DFT results

crystal  system  theory  mean Ni-H bond length between added atoms and the substrate [Å]
single H adsorbate per surface cell on the (110) surface of CsCl-type NiAl  lateral cell area of 93 Å²  r²SCAN  1.68